DFT results

r2SCAN+rVV10 run on (0001) face of beta-Si3N4 carrying 6.0 NH2 sites and 6.0 NH sites per nm², band of the symmetric N-H stretch of weakly hydrogen-bonded NH2 bonded to Si (7 modes per cell) at the reacting site before the step N-H* + MoF6 → N-MoF5* + HF, A_cell = 1.5 nm² finished: mean internuclear distance r of the bonds taking part in the stretch = 1.011 Å, axial component of the bond's Cartesian interatomic force constant = 41.8 eV/Å², H···N hydrogen bond distance = 2.24 Å
rev-vdW-DF2 run on a-SiO2 terminated by OH at an areal density of 4.1 nm⁻², band of the Si-O stretch of OH bonded to Si (mixed with the motion of the slab's own bonds; the higher in wavenumber of 2 such; 2 modes per cell) at the reacting site before the step O-H* + O-Hf(C5H5)(NMe2)2* → (O)2Hf(C5H5)(NMe2)* + HNMe2 (earlier: HfCp(NMe2)3 binds at O-H and loses NMe2 as HNMe2), A_cell = 1.5 nm² (remark: one small patch, and a learned potential made the glass) finished: mean internuclear distance r of the bonds taking part in the stretch = 1.612 Å
rev-vdW-DF2 run on hydroxylated α-Al2O3(0001) (5.1 terminal OH/nm², 5.1 bridging OH/nm²), band of the O-H stretch of OH bonded to three Al (7 modes per cell), A_cell = 1.4 nm² finished: mean internuclear distance r of the bonds taking part in the stretch = 0.984 Å
r2SCAN+rVV10 run on Ge(100)-(2×1), with one OH and one H on each dimer, and every OH on the same side of the row, band of the symmetric C-H stretch of CH3 bonded to Si (3 modes per cell) at the reacting site after the step O-H* + SiMe3(NMe2) → O-SiMe3* + HNMe2, 1.3 nm² cell (remark: the product may have lower forms) finished: mean internuclear distance r of the bonds taking part in the stretch = 1.094 Å, axial component of the bond's Cartesian interatomic force constant = 30.0 eV/Å²
r2SCAN+rVV10 run on Cl-covered Si(110), band of the Si-Cl stretch of Cl bonded to Si (one mode per cell) at the reacting site before the step SiCl2(g) + Cl* → SiCl3* (at a surface Si atom), 1.3 nm² cell finished: mean internuclear distance r of the bonds taking part in the stretch = 2.047 Å, axial component of the bond's Cartesian interatomic force constant = 15.4 eV/Å²
PBEsol run on hydrogen-covered (100) face of Si0.5Ge0.5 (2×1 phase, one H bound to each dimer atom), band of the Si-H stretch of SiH bonded to two Ge and Si (mixed with the Si-H stretch of SiH bonded to Ge and two Si; 2 modes per cell), A_cell = 1.2 nm² (remark: one random arrangement of the alloy) finished: mean internuclear distance r of the bonds taking part in the stretch = 1.507 Å
PBEsol run on clean AlN(10-10), band of the N-H stretch of weakly hydrogen-bonded NH2 bonded to Al and N (one mode per cell) at the reacting site after the step N2H4(g) → N2H3* + H* (at two bonded surface atoms (bare Al and bare N)), A_cell = 1.2 nm² (remark: the product may have lower forms) finished: mean internuclear distance r of the bonds taking part in the stretch = 1.052 Å
rev-vdW-DF2 run on GaAs(110) fully covered with Ga–OH and As–H groups (one adsorbate per top-layer Ga or As), band of the Ga-O stretch of OH bonded to Ga (mixed with the motion of the slab's own bonds; 6 modes per cell), A_cell = 1.4 nm² finished: mean internuclear distance r of the bonds taking part in the stretch = 1.837 Å
r2SCAN+rVV10 run on hydroxylated monoclinic HfO2(-111), with 2.3 terminal OH and 2.3 bridging OH per nm², band of the Hf-O stretch of OH bonded to Hf (mixed with the torsion of OH bonded to Hf; one mode per cell) at the reacting site before the step OH* + EtSH → SEt* + H2O, 1.3 nm² cell finished: mean internuclear distance r of the bonds taking part in the stretch = 2.037 Å, axial component of the bond's Cartesian interatomic force constant = 12.6 eV/Å², fraction of the band's vibrational character from the assigned motion = 71 %